Al2LaO6Y (P-3m1, trigonal) (cell parameters taken from LaScAl2O6) was studied in SCAN, where its harmonic mean of the directional hole effective masses equals 1.737 m_e.
BaCa2Mn2O7 (Cmcm, orthorhombic) was studied in PBE+U, where its highest spin magnetic moment among all atomic sites equals 3.020 μ_B.
An ultrathin sheet of Ga2SSe was studied in r²SCAN, where its formation energy equals -0.72 eV per atom.
Ga3Ni5Pb2 (Cmcm, orthorhombic) was studied in GGA-PBE, where its unit cell dimension a equals 4.156 Å, its b lattice parameter equals 12.53 Å and its c-axis length equals 11.78 Å.
HgO3Zn2 (P3m1, trigonal) was studied in WC, where its calculated band gap E_g equals 0.00 eV.
Within GGA-PBE, Li2NbO6Ta (C2, monoclinic) (+1% [010] uniaxial strain) is found to have a unit cell dimension a of 5.082 Å, a b lattice parameter of 9.820 Å, a c-axis length of 5.145 Å, a D_calc of 5.039 g/cm^3, an average distance from each atom to its closest neighbor of 1.982 Å and a d_min(Li–first shell) of 2.049 Å.
Within GGA-PBEsol, In3AlP4 (I212121) is found to have a volume of 24.0 Å³/atom.
zinc-blende CSi was studied in GGA-PBEsol, where its unit cell dimension a equals 4.359 Å, its D_calc equals 3.215 g/cm^3, its average distance from each atom to its closest neighbor equals 1.888 Å, its d_min(C–first shell) equals 1.888 Å and its maximum first-shell bond length around carbon equals 1.888 Å. Experiment gives it a = 4.36 Å (3C, 300 K) and a density of 3.21 g/cm³ (β, cubic, theoretical).
GaN2Sc (P4/mmm, tetragonal) (+0.8% [110] uniaxial strain) was studied in GGA-PBEsol, where its volume equals 10.6 Å³/atom.
Within PET-MAD-S 1.6 (machine-learned potential), ReW7 (P-4m2, tetragonal) is found to have a formation energy of 0.10 eV per atom.
NiAs-type NiTe (P63/mmc, hexagonal) (biaxial ε_∥ = +1%, (0001) plane) was studied in vdW-DF-cx, where its lowest Γ-point phonon frequency excluding acoustic modes (imaginary reported as negative) equals 92.38 cm-1.
cinnabar-type HgO was studied in SevenNet-l3i5 (machine-learned potential) (remark: doubtful: it includes the strain energy of another functional's geometry), where its ΔE (vs. Pnma phase) equals 4.50 meV per atom.
Within r²SCAN+D3(BJ)-ATM, orthorhombic La2O7Ti2 (Cmc21, orthorhombic) is found to have a calculated band gap E_g of 3.25 eV. In the lab, La2O7Ti2 (P21) shows an optical gap of 4.0 eV.
Ag3Pt (Pm-3m, cubic) was studied in PET-OMat-S (machine-learned potential), where its volume equals 17.0 Å³/atom.
AuLiZn2 (Fm-3m) was studied in GGA-PBE, where its near-Fermi-level density of states (DOS, window half-width ≈ 0.2 eV) equals 0.258 states/eV per atom, its average v_F equals 12.49 10⁵ m/s, its G_VRH equals 23.94 GPa, its Young's modulus E in the Hill approximation equals 65.54 GPa, its elastic tensor component C11 equals 88.81 GPa and its elastic tensor component C12 equals 80.64 GPa.
As3K5Sn (P21/c, monoclinic) (biaxial ε_∥ = +0.5%, (001) plane) was studied in HSE06@PBE, where its calculated minimum direct energy gap equals 1.248 eV.
Within GGA-PBEsol, BrCl2Na3 (I4/mmm, tetragonal) (biaxial ε_∥ = +1%, (110) plane) is found to have a lowest Γ-point phonon frequency excluding acoustic modes (imaginary reported as negative) of 57.85 cm-1, an average ε_∞ of 2.676 and a static refractive index n(0) averaged over directions of 1.636.
Within r²SCAN, WMoSiN (Pmm2) (+3% uniaxial strain along [010]) is found to have a near-Fermi-level density of states (DOS, window half-width ≈ 0.2 eV) of 0.396 states/eV per atom and an average v_F of 3.956 10⁵ m/s.
Within WC, NiAu7 (Fm-3m) (remark: doubtful) is found to have a near-Fermi-level density of states (DOS, window half-width ≈ 0.2 eV) of 0.389 states/eV per atom.
Within GGA-PBEsol, BGaInSb3 (Imm2, orthorhombic) is found to have a formation energy of 0.24 eV per atom.
fluorite-type SiO2 (Fm-3m) was studied in HSE06@PBE, where its calculated band gap E_g equals 3.27 eV. Experimentally, SiO2 (amorphous, fused silica) has a band gap of 9.0 eV (298 K).
AlAsBSb (R3m, rhombohedral) was studied in r²SCAN (remark: doubtful: it includes the strain energy of another functional's geometry), where its formation energy equals -0.05 eV per atom.
Within SevenNet-0 (machine-learned potential), Li2NbOsO6 (R3) (+1.2% biaxial strain in the (0001) plane) is found to have a strain energy per atom of 1.564 meV per atom and a mean in-plane stress σ_∥ (positive = tensile) of 1.938 GPa.
CoPdSc (Imma, orthorhombic) was studied in GGA-PBE, where its D_calc equals 7.443 g/cm^3, its average distance from each atom to its closest neighbor equals 2.624 Å, its unit cell dimension a equals 4.845 Å, its b lattice parameter equals 5.293 Å, its c-axis length equals 7.319 Å and its mean Co-site bond distance (CN = 6) equals 2.516 Å.
AlAs3In3P (Pm, monoclinic) was studied in PET-OMAD-S (machine-learned potential) (remark: without LO-TO splitting), where its highest phonon wavenumber at q = 0 (without LO–TO splitting) equals 394 cm-1.
Within vdW-DF-cx, AlCu (P4/mmm, tetragonal) (under biaxial strain of +2.25% in the (001) plane, other dimensions fixed) (remark: doubtful) is found to have a strain energy per atom of 10.48 meV per atom.
MoNbW2 (P2/m, monoclinic) was studied in revPBE, where its calculated band gap E_g equals 0.00 eV.
CoMnSc (Imma, orthorhombic) (under +2.25% shear between [010] and [001]) was studied in GGA-PBEsol (remark: not the ground state), where its near-Fermi-level density of states (DOS, window half-width ≈ 0.2 eV) equals 0.936 states/eV per atom, its spin polarization near the Fermi level equals 7.26 %, its highest spin magnetic moment among all atomic sites equals 0.867 μ_B, its strain energy per atom equals 1.873 meV per atom and its shearing stress equals 2.018 GPa.
PtS4Zr (P2/m, monoclinic) was studied in HSE06@PBE, where its calculated minimum direct energy gap equals 1.727 eV.
Within r²SCAN, FePtNi2 (Pmmm) (-0.8% biaxial strain in the (001) plane) is found to have a net magnetic moment μ of 1.21 μB/atom.
Within MACE-MPA-0 (machine-learned potential), Co2Pd (P-3m1, trigonal) (biaxial ε_∥ = +1.5%, (0001) plane) is found to have a volume of 12.9 Å³/atom.
Within GGA-PBE, GeHfO8Si2 (I-4m2, tetragonal) (cell parameters taken from HfSnSi2O8) is found to have an average distance from each atom to its closest neighbor of 1.743 Å and a mean Ge-site bond distance (CN = 8) of 2.180 Å.